| Compound | Space group | Case | experiment | Theory | Result |
|---|---|---|---|---|---|
| orthorhombic Ag₂CaTl | Pmma | - | - | r²SCAN | magnetic moment 0.00 Bohr magnetons per atom |
| monoclinic Br₂Cl₂Cu₃Rb | C2 | - | - | r²SCAN | mean atomic volume 26.9 Å³/atom |
| tetragonal Al₂Pd₅Sc | I4/mmm | - | - | GGA-PBEsol | product λ⟨ω²⟩ of EPC constant and mean square phonon frequency 59 meV²; logarithmic average phonon frequency ω_log 17.0 meV |
| tetragonal AgPb₃Rb | I4mm | - | - | r²SCAN | magnetic moment 0.00 Bohr magnetons per atom |
| tetragonal ordered K₀.₇₅Na₀.₂₅Cl | P4/mbm | - | - | r²SCAN | mass per unit volume 1.99 g/cm^3; cohesive energy per atom 3.27 eV/atom |
| MgO2 | Pnnm | temperature: 600, doping: 21 | - | a constant relaxation time in r2SCAN with spin-orbit coupling | thermoelectric power for 10²¹ electrons/cm³ at 600 K assuming a constant relaxation time -108 μV K⁻¹; S (p-type, 10²¹ cm⁻³, 600 K, constant τ) 283 μV K⁻¹ |
| orthorhombic Cl₄ORbTa | Pmn2₁ | - | - | r2SCAN+rVV10 | static k value 7.4 |
| rhombohedral O₈Pb₃V₂ | R3̄m | - | - | r2SCAN+rVV10 | mass per unit volume 7.61 g/cm^3; ΔE vs. competing phases 15 meV atom⁻¹; cohesive energy per atom 5.32 eV/atom |
| CeP5 | P21/m | - | - | PBEsol with Hubbard-I f levels | calculated band gap in the Hubbard-I approximation (zero or set by a 4f level) 0.0 eV |
| tetragonal CeLa₂O₄Se | P4/mmm | - | - | r²SCAN | formation energy from the elements -3.50 eV/atom |
| zinc-blende CdTe | F4̄3m | - | density = 5.86 g/cm³ (300 K), cohesive energy = 2.08 eV per atom (β, 298 K) | r²SCAN | mass per unit volume 5.65 g/cm^3; ΔE vs. competing phases -333 meV atom⁻¹; cohesive energy per atom 2.24 eV/atom |
| tetragonal CaPbS₂ | I4₁/amd | - | - | HSE | calculated band gap 1.96 eV |
| GeBr2 | Pmn21 | - | - | HSE | calculated band gap 2.33 eV |
| monoclinic Li₂MgMnO₄ | C2/m | - | - | r2SCAN+U | max. atomic moment 2.64 Bohr magnetons; volume magnetization μ0M 0.00 T; FM stabilisation energy against the most favourable competing order -2 meV per magnetic atom |
| tetragonal Mg₂NaPd₂Pt | P4/mmm | - | - | r²SCAN | phonon-limited electrical resistivity at room temperature in the lowest-resistivity direction 2.88 μΩ-cm; resistivity anisotropy ρ_max/ρ_min 1.48; electrical resistivity due to phonon scattering at 77 K, calculated with Ziman's formula and the r2SCAN functional 0.62 μΩ-cm; r2SCAN relative temperature coefficient of the electron-phonon resistivity, d(ln ρ)/dT, at room temperature 0.354 % per K; Drude relaxation time at room temperature (r2SCAN) 36.9 fs; unscreened plasma frequency ωp from the r²SCAN functional 6.41 eV |
| Li4BaSb2 | P63/mmc | - | - | r²SCAN | calculated band gap 0.96 eV |